Computed values

Crystal  Space group  System  Theory  Remark  Result
Ta4N3  I4/mmm  vacancy-mediated Ta self-diffusion, an ordered alloy, self-diffusion, rich limits set by the pure elements or spontaneous vacancies, ignoring other compounds  RPBE on r²SCAN geometries  the same calculation in r2SCAN missed its lab check; diffusion in real samples may be far faster  diffusion activation energy at the equilibrium vacancy concentration under Ta-rich conditions 3.55 eV; diffusion activation energy at the equilibrium vacancy concentration under N-rich conditions 3.46 eV
moly disilicide (MoSi2)  I4/mmm  vacancy-mediated Sn diffusion, substitutional on the Si site, paired with a Si vacancy, chemical potentials limited by the elemental phases or spontaneous vacancy formation, competing compounds neglected  DFT (r2SCAN)  this method missed its lab check; may not be converged with the cell's size; diffusion in real samples may be far faster  diffusion activation energy at the equilibrium vacancy concentration under Mo-rich conditions 2.01 eV; diffusion activation energy at the equilibrium vacancy concentration under Si-rich conditions 2.71 eV